Calculated properties

According to r2SCAN with spin–orbit coupling, conduction-band electrons in K2CuAs (space group Cmcm, #63) has a maximum S²σ/τ at room temperature of 5.3 ×10¹⁰ W/(m K² s), a maximum S²σ/τ at 600 K of 17 ×10¹⁰ W/(m K² s) and a maximum S²σ/τ at 900 K of 33 ×10¹⁰ W/(m K² s).